Computed values

NaNd3GeS7 in P63, hexagonal, (10-10) face, terminated by S over S and Nd by r2SCAN (remark: 4f levels left out) → position of filled surface states above the valence band edge 0.39 eV, tensile surface stress τ averaged over in-plane directions 0.9 N/m
LiNdTi2O6 (lithium neodymium titanium oxide) in Pmc21, orthorhombic, (010) face, terminated by 2 O over O and Li, from the bulk band edges by HSE06 (remark: 4f levels left out) → valence band maximum below the vacuum level 7.8 eV
B4 zinc(II) oxide, Sn–Sn complex (Sn_Zn–Sn_Zn) by r2SCAN (remark: at or just beyond a band edge in HSE06) → (0/2+) defect level above the top of the valence band 1.66 eV
BaAg2O2 (barium silver oxide) in I41/amd, tetragonal, N-on-O substitution by r2SCAN with HSE06 band edges → N_unpaired (q = +1) 2, N_unpaired (q = 0) 1, N_unpaired (q = -1) 0.00
NbMn2 in P63/mmc, (0001) surface, ending in half a plane of Mn over Nb by r2SCAN → sphere-integrated magnetic moment of the topmost manganese atoms 4.06 μB
orthorhombic scandium(III) molybdate, O self-interstitial by r2SCAN with HSE06 band edges (remark: further charges may be stable) → (+/2+) defect level above the top of the valence band 0.52 eV, (+/2+) defect level below the bottom of the conduction band 4.63 eV, (0/+) defect level above the top of the valence band 1.26 eV, (0/+) defect level below the bottom of the conduction band 3.89 eV, (2−/0) defect level above the top of the valence band 3.21 eV, (2−/0) defect level below the bottom of the conduction band 1.93 eV
CaCrF6 (calcium chromium fluoride) in R-3, rhombohedral, (0001) face, terminated by a half-occupied layer of Ca over 3 F by r2SCAN+U → sphere-integrated magnetic moment of the topmost chromium atoms 1.56 μB
Na4Pt3TiO8 (sodium platinum titanium oxide) in C2/m, monoclinic, Ti vacancy, growth conditions most conducive to defect formation by r2SCAN with HSE06 band edges → defect formation energy of the -3 charge state for EF at the valence band edge 6.18 eV, defect formation energy of the -4 charge state for EF at the valence band edge 8.02 eV
tetragonal lanthanum orthovanadate, small hole polaron by r2SCAN → self-trapping energy EST 0.40 eV, energy level above the valence band maximum 0.99 eV, lattice deformation energy 0.59 eV
TaS4 (tantalum sulfide) in C2/c, monoclinic, (11-1) face, terminated by 3 S over S, from the bulk band edges by r2SCAN+rVV10 → valence band maximum below the vacuum level 4.5 eV
SrAs (strontium arsenide) in P-62m, hexagonal, (10-11) face, terminated by a half-occupied layer of Sr over As, from the bulk band edges by HSE06 → EA 2.3 eV
TiIrPtAl intermetallic in I-4m2, tetragonal, (001) face, terminated by a half-occupied layer of TiAl over IrPt by r2SCAN → tensile surface stress τ averaged over in-plane directions -0.6 N/m
C3H12NNaO8P2 in P-1, triclinic, (001) face, terminated by H over O (out of HO), H (out of HO), HO and 2 H, from the bulk band edges by r2SCAN+rVV10 → valence band maximum below the vacuum level 5.5 eV
zinc-blende indium(III) phosphide, O–vacancy complex (O_P–V_P) by HSE06 (remark: the host may rearrange around O_P–v_P(0)) → pairing energy (isolated defects minus complex) for (O_P–V_P)⁰ formed from O_P⁺ + V_P⁻ 0.91 eV
2H-aluminium nitride, O–Sc complex (O_N–Sc_Al) by HSE06 → pairing energy (isolated defects minus complex) for Fermi energy at the valence band edge 0.34 eV, pairing energy (isolated defects minus complex) for Fermi energy at mid-gap 0.34 eV, pairing energy (isolated defects minus complex) for Fermi energy at the conduction band edge 0.66 eV, pairing energy (isolated defects minus complex) for neutral pair from neutral constituents 0.84 eV
α-gallium(III) nitride, As–vacancy complex (As_N–V_Ga) by HSE06 (remark: As_N–v_Ga can rearrange into a lower defect) → total magnetic moment in charge state -1 0 μB, total magnetic moment in charge state -2 1 μB, total magnetic moment in charge state -3 0 μB
TiFe4Sn intermetallic in F-43m, cubic, (100) face, terminated by a half-occupied layer of Sn over 2 Fe by r2SCAN → change in distance of the outermost Sn atoms from the slab midplane on relaxation -0.07 angstrom
AgZn2GaO4 (silver zinc gallium oxide) in I-42m, tetragonal, F-on-O substitution, at the chemical potentials of the host's decomposition phases by r2SCAN with HSE06 band edges → midgap formation energy 0.48 eV
Cu3NbSe2S2 in Cmm2, orthorhombic, Ti-on-Nb substitution by r2SCAN with HSE06 band edges → N_unpaired (q = 0) 1, N_unpaired (q = -1) 0.00
NaBa4Sb3O12 in Im-3m, cubic, (310) face, terminated by 2 O (out of 3 O) over Ba2Sb2O2, from the bulk band edges by HSE06 → EA 2.4 eV
Ba8In8O19 (barium indium oxide) in Cm, monoclinic, N-on-O substitution, 4b position, fractional coordinates 0.22, 0.11, 0.26 by r2SCAN with HSE06 band edges → (−/0) defect level above the top of the valence band 1.36 eV, (−/0) defect level below the bottom of the conduction band 1.15 eV
tetragonal barium dioxide, (110) face, terminated by BaO2 over BaO2, from the bulk band edges by r2SCAN → valence band maximum below the vacuum level 3.5 eV
Mg2CdCl6 (magnesium cadmium chloride) in C2/m, monoclinic by r2SCAN+rVV10 → layer height h from lowest to highest nucleus 2.86 angstrom, lattice strain on going from bulk to free-standing monolayer 0.0 %, repeat distance per layer in the bulk 5.85 angstrom, minimum interatomic separation between neighbouring layers 3.58 angstrom
chalcopyrite beryllium silicon nitride, vanadium-on-Be substitution, growth conditions most conducive to defect formation by r2SCAN with HSE06 band edges → midgap formation energy 1.84 eV
CuBeGaSe3 in Cm, F on Se's site, site 2a at 0.49 0 0.73, in the growth that favours it most by r2SCAN with HSE06 band edges (remark: further charges may be stable) → midgap formation energy 2.08 eV
cubic gallium(III) arsenide, Te-on-As substitution by r2SCAN with HSE06 band edges (remark: further charges may be stable) → (0/+) defect level below the bottom of the conduction band 0.01 eV; vs lab value: GaAs (zincblende, F-43m): defect level below the conduction band = 0.0058 eV (for Te, donor)
AgBiTe2 in R-3m by r2SCAN+rVV10 → enthalpy of formation -0.2 eV atom⁻¹
Sr2MgRhO6 (strontium magnesium rhodium oxide) in I4/m, tetragonal, (110) face, terminated by Sr2O2 over O, from the bulk band edges by r2SCAN → EA 4.2 eV
baddeleyite (zirconium oxide), Ge–F complex (Ge_Zr–F_i) by r2SCAN (remark: Ge_Zr–F_i can rearrange into a lower defect) → (−/0) defect level above the top of the valence band 0.94 eV, (3−/−) defect level above the top of the valence band 3.19 eV
BaY2Te4 (barium yttrium telluride) in Pnma, orthorhombic, Te vacancy, 4c site (0.37, 0.25, 0.53) by HSE06 (remark: further charges may be stable) → (+/2+) defect level above the top of the valence band 1.30 eV, (+/2+) defect level below the bottom of the conduction band 0.11 eV, (0/+) defect level above the top of the valence band 1.38 eV, (0/+) defect level below the bottom of the conduction band 0.03 eV
SrP2 (strontium phosphide) in P21/c, monoclinic, interstitial H atom, growth conditions most conducive to defect formation by r2SCAN with HSE06 band edges → midgap formation energy 1.38 eV
Zr5AgSn3 intermetallic in P63/mcm, hexagonal, (10-11) face, terminated by Ag over Zr and, on the other side, terminated by Zr over Sn by r2SCAN → averaged surface energy E_surf 1.57 J m⁻², mean direction-averaged surface stress (tensile positive) 2.7 N/m